| compound | symmetry | case | functional | remark | result |
|---|---|---|---|---|---|
| NaCu<sub>7</sub>In<sub>8</sub>S<sub>16</sub> | I-4 | - | r²SCANh | - | calculated band gap 1.2 eV |
| beta-WB(1 1 0) surface | Cmcm | slab: large | RPBE | - | DFT-RPBE adsorption energy E<sub>ads</sub> of C 1.23 eV; DFT-RPBE adsorption energy E<sub>ads</sub> of O -1.54 eV; ΔE_C* − ΔE_O* (RPBE) 2.77 eV |
| TiIrGe | Pnma | non-spin-polarized | r²SCAN | - | volumetric mass density 11.37 g/cc; E<sub>coh</sub> 6.01 eV/atom; density of states at the Fermi energy 0.773 per eV per atom |
| CoNiSi(2 1 0) surface | Pnma | - | r²SCAN | - | ΔE_H<sub>2</sub>O* (r2SCAN) -0.54 eV; ΔE_NH<sub>3</sub>* (r2SCAN) -0.98 eV; adsorption energy of H<sub>2</sub>O relative to that of NH<sub>3</sub> at the r²SCAN level 0.439 eV |
| Ba<sub>2</sub>ZnS<sub>3</sub>(0 1 1) surface | Pnma | - | r²SCAN | - | E<sub>surf</sub> 0.5 J/m2 |
| Mn4Co4GeSi3 | Pm | - | r²SCAN | - | enthalpy of formation -0.4 eV/atom |
| Mg3ZnTe4 | P-43m | interstitial K | r²SCAN+rVV10 | with the framework broken | binding energy E<sub>b</sub> of one inserted K atom -0.89 eV |
| InIr2O6 | P21/m | - | HSE | - | calculated direct gap E<sub>g</sub>^dir 0.63 eV |
| CsCl-type LaCd(1 1 0) surface | - | - | r²SCAN | - | E<sub>surf</sub> 0.8 J/m2 |
| Fe<sub>3</sub>Pt<sub>4</sub>Ga(1 1 2) surface | P4/mmm | - | r²SCAN | - | vacuum work function 4.9 eV |
| AgBiS<sub>2</sub> | R-3m | - | r²SCAN, over all directions | - | m<sub>e</sub>* 0.28 mₑ |
| YMg<sub>2</sub>Pt | Cmcm | - | r²SCAN | - | net spin moment 0.0 μB/atom |
| MgFe2O6 | P-31m | - | r²SCAN | - | volumetric mass density 4.41 g/cc; energy relative to competing phases 6 meV per atom; E<sub>coh</sub> 4.74 eV/atom |
| Zn<sub>2</sub>Mn<sub>3</sub>O<sub>8</sub> | P4<sub>3</sub>32 | - | r²SCAN | the magnetic order is undecided | net spin moment 0.0 μB/atom |
| Y<sub>2</sub>O<sub>2</sub>(TeO<sub>3</sub>) | P2<sub>1</sub>/c | (2 1 -1) facet | r²SCAN | - | E<sub>surf</sub> 0.8 J/m2 |
| MnGaAl<sub>3</sub> | Imma | - | r²SCAN | - | enthalpy of formation -0.1 eV/atom |